We ran transition-state theory on optB88-vdW//r2SCAN+rVV10 on the reaction RuCpEt(CO)2 → Ru(C5H5)Et(CO)* + CO* (RuCpEt(CO)2 = dicarbonyl(cyclopentadienyl)(ethyl)ruthenium) at a full inhibitor layer of aniline (bound by aniline → C6H6N* + ½ H2; 4.5 per nm²) on clean TiN(100) (1.78 nm² cell, gas at 10 Pa) (remark: not checked against measurements; from a constrained structure, not a true saddle; with estimated vibrations) and found that its Arrhenius activation energy of the surface reaction starting from the adsorbed state at 250 °C is 3.77 eV, its base-10 logarithm of the unimolecular rate constant from the adsorbed state in s⁻¹ at 250 °C is -24.4 and its lg of the reactive collision probability at the surface at 250 °C is -37.6. When the reaction MoCl5 → MoCl4* + Cl* (opening one of the surface's Si-Ge bonds) on Si0.5Ge0.5(100)-(2×1), with one H on each dimer atom (1.22 nm² cell, gas at 10 Pa) is calculated with transition-state theory on rev-vdW-DF2//r2SCAN+rVV10 (remark: this method missed its lab check on sticking probabilities; a higher saddle may lie on the way; its electronic state is in doubt; one random arrangement of the alloy; other bonds change too; with estimated vibrations), the base-10 logarithm of the unimolecular rate constant from the adsorbed state in s⁻¹ at 250 °C is 2.9. We ran r2SCAN+rVV10 on RuO4 adsorbed on Si(110), with one H on each top Si atom (1.25 nm² cell) (remark: a lower, reacted state exists; an electron probably moves on adsorption) and found that its shortest Ru–Si distance between the molecule and the surface (Ru in the molecule, Si in the surface) is 3.89 Å. When (dimethylamino)trimethylsilane adsorbed on distorted cubic TaN(100), bare (1.54 nm² cell) is calculated with rev-vdW-DF2//r2SCAN+rVV10 (remark: not checked against measurements; a structure isn't fully relaxed; its electronic state is in doubt; the ideal slab's distortion is peculiar to this cell), the energy of molecular adsorption, with negative values meaning bound is -1.11 eV. When bis(ethylcyclopentadienyl)ruthenium adsorbed on a full inhibitor layer of (tert-butyl)(dimethylamino)dimethylsilane (bound by SiMe2(tBu)(NMe2) + H* → SiC6H15* + C2H7N; 2.1 per nm²), less one molecule per cell, on amorphous SiO2 with 4.1 OH per nm² (1.45 nm² cell) is calculated with r2SCAN+rVV10 (remark: one patch of a glass that a learned potential made; the slab has a lower form), the smallest adsorbate–inhibitor H–H separation is 1.91 Å, the h(Ru) of the precursor above the uppermost heavy atom of the unperturbed layer is -0.9 Å and the sum of the Bader net atomic charges over the adsorbed molecule is 0.01 e. When the reaction [C6H6N]* + Si2Cl6 → Cl* + [C6H6N]Si(SiCl3)Cl2 at a full inhibitor layer of aniline (bound by aniline → C6H6N* + ½ H2; 5.4 per nm²) on bare Cu(111) slab (1.48 nm² cell) is calculated with optB88-vdW//r2SCAN+rVV10 (remark: not checked against measurements; a higher saddle may lie on the way; a surface atom is drawn up, over an unknown barrier; an inhibitor lifts off the surface, over an unknown barrier; an unconfirmed saddle), the ETS − E(separated reactants) is 0.95 eV and the activation energy from the adsorbed state is 1.46 eV. We ran transition-state theory on optB88-vdW//r2SCAN+rVV10 on the reaction Hf(NMe2)4 → HfC8H24N4(H)* (in which the surface's O-H bond parts, with what it took from the surface in brackets; Hf(NMe2)4 = tetrakis(dimethylamido)hafnium) at a full inhibitor layer of dichlorodimethylsilane (bound by SiMe2Cl2 + H* → SiC2H6Cl* + HCl; 3.3 per nm²) on amorphous HfO₂ surface bearing 6.7 OH groups per nm² (1.19 nm² cell, gas at 10 Pa) (remark: not checked against measurements; one patch of a glass that a learned potential made; with estimated vibrations) and found that its base-10 logarithm of the unimolecular rate constant from the adsorbed state in s⁻¹ at 250 °C is 2.4. We ran transition-state theory on rev-vdW-DF2//r2SCAN+rVV10 on the reaction Ru(EtCp)(dmpd) → C14H19Ru* + H* (by C-H scission; Ru(EtCp)(dmpd) = (2,4-dimethylpentadienyl)(ethylcyclopentadienyl)ruthenium) at a full inhibitor layer of ethanol (bound by EtOH → C2H5O* + ½ H2; 5.7 per nm²) on bare Ru(0001) slab (1.57 nm² cell, gas at 10 Pa) (remark: not checked against measurements; an unconfirmed saddle; assumes that the H is carried off; the inhibitors move aside, over an unknown barrier; with estimated vibrations) and found that its log10(r_net / s⁻¹) per site at 150 °C, competing reactions neglected is -15.5, its log10(r_net / s⁻¹) per site at 250 °C, competing reactions neglected is -12.8 and its log10(r_net / s⁻¹) per site at 350 °C, competing reactions neglected is -10.9. When the reaction O-H* + Ru(tmm)(CO)3 → O-Ru(CO)3(tmm·H)* (Ru(tmm)(CO)3 = tricarbonyl(trimethylenemethane)ruthenium) on hexagonal La₂O₃(0001) surface with a hydroxyl density of 10.0 OH/nm² (1.20 nm² cell, gas at 10 Pa) is calculated with transition-state theory on HSE06-D3(BJ)//r2SCAN+rVV10 (remark: r2SCAN+rVV10 missed its lab check on sticking probabilities; includes a rearrangement of the surface; the saddle may be that of another motion; the slab has a lower form; the surface has many forms, and lower ones may exist; with estimated vibrations), the base-10 logarithm of the unimolecular rate constant from the adsorbed state in s⁻¹ at 250 °C is 2.0. When MoO2Cl2 adsorbed on a full inhibitor layer of butylsilane (bound by SiH3(nBu) + H* → SiC4H11* + H2; 2.7 per nm²), less one molecule per cell, on amorphous Al₂O₃ surface bearing 7.2 OH groups per nm² (1.11 nm² cell) is calculated with r2SCAN+rVV10 (remark: one patch of a glass that a learned potential made; the slab has a lower form), the shortest Mo–O distance between the molecule and the surface (Mo in the molecule, O in the surface) is 2.26 Å, the h(Mo) of the precursor above the uppermost heavy atom of the unperturbed layer is -0.3 Å and the sum of the Bader net atomic charges over the adsorbed molecule is -0.12 e. When the reaction C8H10N* + H2 → PhNMe2 + H* at a full inhibitor layer of N,N-dimethylaniline (bound by PhNMe2 → C8H10N* + ½ H2; 2.0 per nm²) on bare Mo(110) slab (1.54 nm² cell, gas at 10 Pa) is calculated with transition-state theory on rev-vdW-DF2//r2SCAN+rVV10 (remark: r2SCAN+rVV10 missed its lab check on layers' densities and losses), the Arrhenius activation energy of the surface reaction starting from the adsorbed state at 250 °C is 0.50 eV, the base-10 logarithm of the unimolecular rate constant from the adsorbed state in s⁻¹ at 250 °C is 4.9, the log10 of the rate constant of the reverse reaction in s⁻¹ at 250 °C is 5.8, the EA (Arrhenius) for volatile product desorption at 250 °C is 2.50 eV, the log10 k in s⁻¹ for the product desorption step at 250 °C is -3.9 and the lg of the reactive collision probability at the surface at 250 °C is -17.2. When the initial uptake of tris(acetylacetonato)ruthenium with no inhibitor on pair of bare Ru(0001) and, as its reference, amorphous TiO₂ with 4.1 OH/nm² (precursor at 10 Pa) is calculated with transition-state theory on r2SCAN+rVV10 (no better than guessing on published processes) (remark: this method missed its lab check on sticking probabilities; first steps on ideal surfaces, not a film's selectivity; one patch of a glass that a learned potential made; this approach missed its lab check on selectivity; uptake on Ru(0001) may be too high; uptake on TiO2 may be too high), the orders of magnitude by which uptake on Ru(0001) is faster than on TiO₂ at 250 °C is 5.8 and the orders of magnitude by which uptake on Ru(0001) is faster than on TiO₂ at 350 °C is 6.1. We ran r2SCAN+rVV10 on tricarbonyl(trimethylenemethane)ruthenium adsorbed on a full inhibitor layer of butanal (bound by butanal → C4H7O* + ½ H2; 5.4 per nm²) on bare Pt(111) slab (1.67 nm² cell) (remark: not checked against measurements; the reference layer relaxed to a lower form) and found that its energy of molecular adsorption, with negative values meaning bound is -0.40 eV. We ran transition-state theory on HSE06-D3(BJ)//r2SCAN+rVV10 on the reaction O-H* + Ru(PhEt)(Et-chd) → O-Ru(PhEt)(Et-chd·H)* (Ru(PhEt)(Et-chd) = (1-ethyl-1,4-cyclohexadiene)(ethylbenzene)ruthenium) on amorphous MoO₃ with an OH density of 4.1 nm⁻², as a model of native Mo oxide (1.46 nm² cell, gas at 10 Pa) (remark: r2SCAN+rVV10 missed its lab check on sticking probabilities; a lower path may exist; an upper limit; from a constrained structure, not a true saddle; one patch of a glass that a learned potential made; the product can fall back, so it assumes a further step that takes 1 s; with estimated vibrations) and found that its log10(r_net / s⁻¹) per site at 150 °C, competing reactions neglected is -14.2, its log10(r_net / s⁻¹) per site at 250 °C, competing reactions neglected is -9.1, its log10(r_net / s⁻¹) per site at 350 °C, competing reactions neglected is -5.6 and its log10(r_net / s⁻¹) per site at 450 °C, competing reactions neglected is -4.7. We ran transition-state theory on optB88-vdW//r2SCAN+rVV10 on MoCl5 adsorbed on hydroxylated wurtzite ZnO(0001) (5.6 bridging OH/nm²) (1.08 nm² cell, gas at 10 Pa) (remark: not checked against measurements; includes a rearrangement of the surface; the polar slab has an unscreened field) and found that its base-10 logarithm of the equilibrium fractional coverage of the intact adsorbate at 250 °C, without reactions is 0.0. When the reaction Ru(PhEt)(Et-chd) → Ru(PhEt)* + Et-chd* (with further changes of bonds; Ru(PhEt)(Et-chd) = (1-ethyl-1,4-cyclohexadiene)(ethylbenzene)ruthenium) on clean C54-TiSi₂(001) (1.57 nm² cell) is calculated with RPBE//r2SCAN+rVV10 (remark: not checked against measurements; other bonds change too; the slab has a lower form), the ΔE_rxn (separated reactants → adsorbed products) is -0.68 eV. We ran HSE06-D3(BJ)//r2SCAN+rVV10 on the reaction N-H* + HfCl4 → N-HfCl3* + HCl on β-Si₃N₄(0001) with Cl and NH coverages of 6.0 and 6.0 nm⁻² (1.50 nm² cell) (remark: not checked against measurements) and found that its ΔE_rxn (separated reactants → adsorbed products) is 1.47 eV, its energy of the separated products relative to the separated reactants is 1.65 eV and its product desorption energy is 0.18 eV. We ran transition-state theory on rev-vdW-DF2//r2SCAN+rVV10 on the reaction RuCp2 → C10H9Ru* + H* (by C-H scission; RuCp2 = bis(cyclopentadienyl)ruthenium) on W-terminated WC(0001), bare (0.88 nm² cell, gas at 10 Pa) (remark: this method missed its lab check on sticking probabilities; a lower, reacted state exists; the saddle may be that of another motion) and found that its log10 of the rate constant of the reverse reaction in s⁻¹ at 250 °C is -2.3 and its lg of the reactive collision probability at the surface at 250 °C is 0.0. When H2O adsorbed on a full inhibitor layer of (dimethylamino)trimethylsilane (bound by SiMe3(NMe2) → SiC5H14N* + ½ H2; 2.0 per nm²) on bare Co(0001) (1.47 nm² cell) is calculated with r2SCAN+rVV10, the shortest H–Co distance between the molecule and the surface (H in the molecule, Co in the surface) is 2.70 Å and the sum of the Bader net atomic charges over the adsorbed molecule is -0.08 e. We ran r2SCAN+rVV10 on the reaction HfCl4 → HfCl3* + Cl* at a full inhibitor layer of (dimethylamino)dimethyl(3,3,3-trifluoropropyl)silane (bound by SiMe2(C2H4CF3)(NMe2) → SiC6H13NF3* + CH3*; 1.3 per nm²) on bare W(110) slab (1.48 nm² cell) (remark: the inhibitors move aside, over an unknown barrier) and found that its TS bond length of the reacting Hf–Cl pair is 2.79 Å and its TS bond length of the reacting Cl–W pair is 2.76 Å. We ran rev-vdW-DF2//r2SCAN+rVV10 on H2 adsorbed on (0001)-oriented AlN (uppermost Al sites ¾ NH₂, ¼ NH₃) with N-bound MoO₂Br left by HBr elimination between MoO₂Br₂ and a surface N-H group (1.00 nm² cell) (remark: not checked against measurements; the polar slab has an unscreened field; the precursor's own reaction is doubtful) and found that its energy of molecular adsorption, with negative values meaning bound is -0.08 eV.